## α-cristobalite SiO2(101) with 4.9 single silanols per nm², band of the Si-O stretch of OH bonded to Si and Zr (one mode per cell) at the reacting site before the step Zr-O-H* + Hf(NMe2)4 → Zr-O-Hf(NMe2)3* + HNMe2 (earlier: ZrCl4 binds at O-H and loses Cl as HCl, then H2O replaces the grafted group's Cl with OH, releasing HCl (three times)), 1.6 nm² cell
rev-vdW-DF2 results
mean length of the stretching bonds: 1.679 Å